{"formula": "clean Cu(111)", "case": "tricarbonyl(trimethylenemethane)ruthenium adsorbed on a full inhibitor layer of diethyl sulfide (bound by Et2S → C4H9S* + ½ H2; 2.7 per nm²), less one molecule per cell,, cell footprint 1.48 nm², gas pressure set to 10 Pa", "xc": "transition-state theory on rev-vdW-DF2//r²SCAN+rVV10", "remark": "not checked against measurements; the inhibitors move aside, over an unknown barrier; with estimated vibrations", "log10 of the equilibrium fractional coverage of the molecular (non-dissociated) precursor state at 250 °C, ignoring its reactions": -11.0}
{"formula": "clean Ru(0001)", "case": "tricarbonyl(trimethylenemethane)ruthenium adsorbed on a full inhibitor layer of CF3COOH (bound by CF3COOH → C2O2F3* + ½ H2; 6.3 per nm²), cell footprint 1.57 nm², gas pressure set to 10 Pa", "xc": "transition-state theory on optB88-vdW//r²SCAN+rVV10", "remark": "not checked against measurements; with estimated vibrations", "log10 of the equilibrium fractional coverage of the molecular (non-dissociated) precursor state at 250 °C, ignoring its reactions": -10.2}
{"formula": "bare TiN(100)", "case": "bis(ethylcyclopentadienyl)ruthenium adsorbed on a full inhibitor layer of methanethiol (bound by MeSH → CH3S* + ½ H2; 6.2 per nm²), 1.78 nm² cell, gas at 10 Pa", "xc": "transition-state theory on r²SCAN+rVV10", "remark": "not checked against measurements; with estimated vibrations", "log10 of the equilibrium fractional coverage of the molecular (non-dissociated) precursor state at 250 °C, ignoring its reactions": -7.8}
{"formula": "amorphous Si3N4 with 4.3 NH2 and 4.3 NH per nm²", "case": "H2O adsorbed on a full inhibitor layer of acetylacetone (enol) (bound by Hacac + NH2* → C5H7O2* + NH3; 3.4 per nm²), 1.16 nm² cell, gas at 10 Pa", "xc": "transition-state theory on optB88-vdW//r²SCAN+rVV10", "remark": "r2SCAN+rVV10 missed its lab check on layers' densities and losses; one patch of a glass that a learned potential made; the slab has a lower form", "log10 of the equilibrium fractional coverage of the molecular (non-dissociated) precursor state at 250 °C, ignoring its reactions": -8.0}
{"formula": "monoclinic ZrO2(-111), hydroxylated (4.5 bridging OH per nm²)", "case": "bis(ethylcyclopentadienyl)ruthenium adsorbed on a full inhibitor layer of acetic acid (bound by AcOH + OH* → C2H3O2* + H2O; 4.5 per nm²), less one molecule per cell,, cell footprint 1.33 nm², gas pressure set to 10 Pa", "xc": "transition-state theory on ωB97M-V//r²SCAN+rVV10", "remark": "not checked against measurements; with estimated vibrations", "log10 of the equilibrium fractional coverage of the molecular (non-dissociated) precursor state at 250 °C, ignoring its reactions": -2.4}
{"formula": "amorphous WO3 with an OH density of 4.1 nm⁻², as a model of native W oxide", "case": "MoO2Cl2 adsorbed on a full inhibitor layer of butanethiol (bound by BuSH + OH* → C4H9S* + H2O; 4.1 per nm²), less one molecule per cell,, cell footprint 1.46 nm², gas pressure set to 10 Pa", "xc": "transition-state theory on rev-vdW-DF2//r²SCAN+rVV10", "remark": "not checked against measurements; one patch of a glass that a learned potential made; with estimated vibrations", "log10 of the equilibrium fractional coverage of the molecular (non-dissociated) precursor state at 400 °C, ignoring its reactions": -8.6}
{"formula": "amorphous SiO2 with 4.1 OH per nm²", "case": "tetrakis(dimethylamido)hafnium adsorbed on a full inhibitor layer of CF3COOH (bound by CF3COOH + OH* → C2O2F3* + H2O; 3.4 per nm²), 1.45 nm² cell, gas at 10 Pa", "xc": "transition-state theory on HSE06-D3(BJ)//r²SCAN+rVV10", "remark": "not checked against measurements; one patch of a glass that a learned potential made; the slab has a lower form; with estimated vibrations", "log10 of the equilibrium fractional coverage of the molecular (non-dissociated) precursor state at 250 °C, ignoring its reactions": -15.9}
{"formula": "clean W(110)", "case": "Mo(CO)6 adsorbed on a full inhibitor layer of butyl(dimethylamino)dimethylsilane (bound by SiMe2(nBu)(NMe2) → SiC8H20N* + ½ H2; 2.0 per nm²), cell footprint 1.48 nm², gas pressure set to 10 Pa", "xc": "transition-state theory on rev-vdW-DF2//r²SCAN+rVV10", "remark": "not checked against measurements; it binds more strongly between the inhibitors; with estimated vibrations", "log10 of the equilibrium fractional coverage of the molecular (non-dissociated) precursor state at 250 °C, ignoring its reactions": -8.7}
{"formula": "bare Ge(100), with buckled dimers (p(2×2))", "case": "SiH4 adsorbed, 1.28 nm² cell, gas at 10 Pa", "xc": "transition-state theory on optB88-vdW//r²SCAN+rVV10", "remark": "not checked against measurements", "log10 of the equilibrium fractional coverage of the molecular (non-dissociated) precursor state at 250 °C, ignoring its reactions": -7.4}
{"formula": "bare Mo(110)", "case": "tetrakis(dimethylamido)hafnium adsorbed on a full inhibitor layer of acetic acid (bound by AcOH → C2H3O* + O* + ½ H2; 3.9 per nm²), less one molecule per cell,, 1.54 nm² cell, gas at 10 Pa", "xc": "transition-state theory on r²SCAN+rVV10", "remark": "not checked against measurements; with estimated vibrations", "log10 of the equilibrium fractional coverage of the molecular (non-dissociated) precursor state at 250 °C, ignoring its reactions": -1.1}
{"formula": "OH-terminated amorphous HfO2 (6.7 OH nm⁻²)", "case": "SnCl4 adsorbed, cell footprint 1.19 nm², gas pressure set to 10 Pa", "xc": "transition-state theory on r²SCAN+rVV10", "remark": "not checked against measurements; one patch of a glass that a learned potential made", "log10 of the equilibrium fractional coverage of the molecular (non-dissociated) precursor state at 250 °C, ignoring its reactions": 0.0}
{"formula": "OH-terminated amorphous Al2O3 (7.2 OH nm⁻²)", "case": "HfCl4 adsorbed on a full inhibitor layer of aniline (bound by aniline + OH* → C6H6N* + H2O; 4.5 per nm²), less one molecule per cell,, cell footprint 1.11 nm², gas pressure set to 10 Pa", "xc": "transition-state theory on HSE06-D3(BJ)//r²SCAN+rVV10", "remark": "not checked against measurements; one patch of a glass that a learned potential made; the slab has a lower form; with estimated vibrations", "log10 of the equilibrium fractional coverage of the molecular (non-dissociated) precursor state at 250 °C, ignoring its reactions": 0.0}